Computed values

Q: What does r2SCAN give for the c-BN(110)–V4As3 interface?
A: The interfacial energy γ is 3.67 J/m2.

Task: estimate the a dielectric-dependent hybrid+SOC result for CaSnO3/SrTiO3 on SrTiO3(001).
Answer: VBM of the first layer relative to the second layer -1.109 eV, theoretical Eg(first layer) 5.189 eV and theoretical Eg(second layer) 3.447 eV

Task: estimate the r2SCAN+rVV10 result for P63/mmc Ru(0001) on P63/mmc GaS(0001) (remark: this method failed a lab check: work of separation).
Answer: separation work 1.07 J/m2

Q: What does r2SCAN give for the Ga2AsSb(001)–W interface?
A: The interfacial energy γ is 1.85 J/m2.

Q: What does r2SCAN+rVV10 give for a cubic GaSb(100)/tetragonal AlInAs2(001) [zincblende (100)] stack, coincidence cell 4 (remark: not checked against measurements)?
A: The VBM of the film relative to the substrate is 0.86 eV and the CBM of the film relative to the substrate is 0.02 eV.

Task: estimate the dielectric-dependent PBE0 result for a film of B2Hf2O7 on GaN (remark: a learned potential made the glass).
Answer: theoretical band-gap energy of the gate insulator 7.322 eV

Q: What does r2SCAN+rVV10 give for rhombohedral SrZrN2(10-14) grown on wolframite InNbO4(11-1)?
A: The separation work is 1.96 J/m2, the minimum distance across the interface d_min is 1.96 Å and the dipole potential step across the interface is -2.74 eV.

Task: estimate the r2SCAN+rVV10 with HSE06 band edges result for MoSi2-type TaNi2(110) on a tetragonal BaO2(001) substrate (remark: this method failed a lab check: a barrier's change between two metals on one substrate).
Answer: barrier height ΦBn 3.02 eV and barrier height ΦBp 0.84 eV

Q: What does r2SCAN+rVV10 give for Pnma Ni2Si(101) on Pm-3m RuAl(111)?
A: The separation work is 4.92 J/m2, the minimum distance across the interface d_min is 2.33 Å and the work function difference (film minus the substrate) is 0.37 eV.

Q: What does r2SCAN+rVV10 give for I-42d CuGaSe2(101) on I-42d CuInS2(101), fit 2 (remark: not checked against measurements)?
A: The VBM of the film relative to the substrate is 0.14 eV and the CBM of the film relative to the substrate is 0.36 eV.

Q: What does r2SCAN+rVV10 give for P213 PtAl(100) on P2/c ZnWO4(010)?
A: The minimum distance across the interface d_min is 1.86 Å and the dipole potential step across the interface is 0.32 eV.

Task: estimate the r2SCAN+rVV10 result for BL MnSb2Te4.
Answer: normal stiffness Kn 31.2 GPa/nm, tangential interface stiffness (Kt) 15.1 GPa/nm and vdW gap between facing atomic planes 3.081 Å

Q: What does r2SCAN+rVV10 give for NiAs-type RhTe(10-11) grown on triclinic HfZrO4(001) [baddeleyite (001)] (remark: this method failed a lab check: work of separation)?
A: The separation work is 0.43 J/m2.

Task: estimate the r2SCAN with HSE06 band edges result for largely disordered Ca3Ni on amorphous HfO2 with 4.5 O/nm² between them (remark: a learned potential made the glass; doubtful).
Answer: barrier height ΦBp 4.70 eV

Task: estimate the HSE06 result for F-43m ZnS(100) on F-43m AlP(100), fit 2 (remark: this method missed its lab check).
Answer: CBM of the film relative to the substrate 0.88 eV

Task: estimate the r2SCAN with HSE06 band edges result for the AlN(0001)–Ni3Si interface (remark: this method failed its lab check).
Answer: barrier height ΦBn 3.04 eV and barrier height ΦBp 2.57 eV

Q: What does a dielectric-dependent hybrid+SOC give for a BaZrxTi1−xO3 (x = 0.5)/PbSnO3 heterostructure on PbSnO3(001) (remark: this method failed a lab check: barrier for electrons)?
A: The CBM of the second layer relative to the first layer is -0.559 eV.

When the interface of Ge with CuInSe2 is measured, the conduction band offset is 0.25 eV (in size, amorphous Ge on fractured CuInSe2, staggered gaps, photoemission).
Q: What does r2SCAN+rVV10 with dielectric-dependent hybrid r2SCAN band edges give for I-42d CuInSe2(110) on Fd-3m Ge(110) (remark: this method missed its lab check)?
A: The CBM of the film relative to the substrate is -0.61 eV.

Task: estimate the r2SCAN+rVV10 with HSE06 band edges result for rhombohedral Ti2O3(01-12) on a cubic HfO2(110) substrate (remark: this method failed a lab check: a barrier's change between two metals on one substrate).
Answer: barrier height ΦBn 1.20 eV and barrier height ΦBp 4.23 eV

Task: estimate the a dielectric-dependent hybrid+SOC result for a β-AlxIn1−xGaO3 (x = 0.75)/β-(AlxGa1−x)2O3 (x = 0.375) heterostructure on β-Ga2O3(010) (remark: this method failed a lab check: barrier for holes).
Answer: VBM of the first layer relative to the second layer -0.001 eV

Task: estimate the r2SCAN+rVV10 result for orthorhombic LaYO3(100) grown on orthorhombic PbBi2S4(001).
Answer: separation work 0.97 J/m2, minimum distance across the interface d_min 2.29 Å and dipole potential step across the interface -1.30 eV

Task: estimate the r2SCAN result for a Be3Cu gate on HfO2 (remark: a learned potential made the glass; this method failed a lab check: effective work function on HfO₂).
Answer: effective gate work function φm,eff 3.593 eV

Task: estimate the r2SCAN+rVV10 with HSE06 band edges result for 1L MoSi2N4/Cr(100) (remark: this method failed a lab check: a barrier's change between two contacts, against spectra).
Answer: barrier height ΦBn -0.01 eV and barrier height ΦBp 2.387 eV

Task: estimate the r2SCAN result for a film of Hf0.6Al0.4O1.8 on 1L MoTe2 (remark: a learned potential made the glass; this method failed its lab check).
Answer: insulator mass density ρ 6.799 g/cm^3 and optical permittivity of the dielectric 3.499